First-principles data

compound	symmetry	system	functional	remark	result
ordered AlAs0.4Sb0.6	I-4m2	-	revPBE	-	computed widest gap near the Fermi level 0.886 eV; computed gap between filled and empty levels 0.886 eV
As5Ga6Sb	R3	-	GFN1-xTB (tight binding)	-	shear modulus (Hill average) 27.71 GPa; Young's modulus (Hill average) 71.34 GPa; elastic constant C11 95.92 GPa; elastic constant C12 41.56 GPa; elastic constant C13 28.15 GPa; elastic constant C33 116.3 GPa
CdO4Sc2	Fd-3m	neutral scandium antisite on the cadmium site, 28-atom cell, from the pure elements	PET-OMat-S+D3(BJ) (machine-learned potential)	-	formation energy -4.22 eV
CuNi	C2/m	(110) facet, 4.7 Å film	r2SCAN	doubtful: it includes the strain energy of another functional's geometry	surface energy 2.27 J/m²
Pt	Fm-3m	neutral Pt interstitial, 27-atom cell, from the pure elements	MEAM (force field)	-	formation energy 9.70 eV
Li2O6SbTa	R3	neutral missing antimony atom, 40-atom cell, from the pure elements	SevenNet-0+D3(BJ) (machine-learned potential)	-	formation energy 12.65 eV
zinc-blende GaBi	F-43m	(110) surface, 11.2 Å film	r2SCAN	-	surface energy 0.41 J/m²
CaAl2Si2	-	(11-20) film, about 8 Å thick, with Sr for the outermost Ca	PBEsol	-	electron affinity 3.24 eV